Simulation summary

r2SCAN meta-GGA gives orthorhombic AgPdSbS3 (space group P2_12_12_1, no. 19) a number of electrons in occupied 4d states per Ag atom of 9.8, a centroid of the occupied Ag 4d PDOS (E_VBM = 0) of -3.31 eV, a number of electrons in occupied 4d states per Pd atom of 8.9, a centroid of the occupied Pd 4d PDOS (E_VBM = 0) of -2.67 eV, a number of electrons in occupied 5s states per Sb atom of 1.8 and a centroid of the occupied Sb 5s PDOS (E_VBM = 0) of -8.54 eV.

r2SCAN+U shifted to the HSE06 gap predicts that PbCo2(HPO4)(PO4)(OH)·H2O (space group P21/m) has an optical absorption edge at 1 μm⁻¹ (direct transitions only) of 5.05 eV, a calculated absorption onset energy minus bandgap of 0.28 eV, an optical absorption edge at 10 μm⁻¹ (direct transitions only) of 6.27 eV, a direct absorption coefficient at 589 nm of 0.00 per μm and a theoretical maximum power conversion efficiency of a 0.5 μm thick solar cell from direct absorption of 0.0 %.

r2SCAN meta-GGA gives rhombohedral Sc4CoNi2Au (space group R-3m, no. 166) a cell volume per atom of 17 Å^3/atom.

r2SCAN meta-GGA predicts that orthorhombic MoCrNiRu (space group Pmmm, no. 47) has a d ln M/d ln V of 4.02 and an incompressibility K of 231 GPa.

r2SCAN meta-GGA gives orthorhombic SrMn6Ge6 (space group Cmmm, no. 65) a cell volume per atom of 17 Å^3/atom.

r2SCAN meta-GGA gives Rh2GaSn (space group P4/mmm) a CIELAB lightness of 77, an a* of -2, a b* of 2 and a CIE 1976 a,b chroma of 3.

r2SCAN meta-GGA predicts that orthorhombic Hf2TaVGe2 (space group Immm, no. 71) has a mean Bader atomic volume of hafnium of 15.3 Å^3, a mean Bader atomic volume of tantalum of 17.4 Å^3, a mean Bader atomic volume of vanadium of 11.9 Å^3 and a mean Bader atomic volume of germanium of 21.8 Å^3.

r2SCAN+rVV10 predicts that monoclinic Rb2Cr2UTe6 (space group C2/m, no. 12) has a shortest Cr–Te bond length of 2.78 Å, a shortest U–Te bond length of 3.04 Å and a shortest Rb–Te bond length of 3.60 Å.

r2SCAN+rVV10 shifted to the HSE06 gap gives triclinic C15H12O5 (space group P-1, no. 2) a refractive index nearly perpendicular to (100) at a wavelength of 589 nm of 1.54, a n(589 nm) at 45° from c of 2.04 and a refractive index at 589 nm in a direction 41° from the b axis of 2.24.

r2SCAN meta-GGA predicts that tetragonal V5Cr4Rh (space group P4/mmm, no. 123) has an unscreened Drude plasma energy of 4.06 eV, a minimum unscreened plasma energy over polarizations of 3.15 eV, a position of the lowest plasmon resonance of 10.42 eV, a solar energy absorption of an opaque layer of 40 %, a daylight transmittance of a 10 nm film of 13 % and a spectral width of the indefinite-permittivity range of 0.00 eV.

r2SCAN meta-GGA gives monoclinic Y6As3P2S (space group C2/m, no. 12) a C_abs/V of a small sphere in water (400–700 nm) of 11 μm²/μm³ and a C_abs/V of a small sphere in water (700–1350 nm) of 5.2 μm²/μm³.

r2SCAN meta-GGA gives Y4InSnC2 (space group P-6m2) a bandgap calculated with spin–orbit coupling (SOC) of 0.00 eV.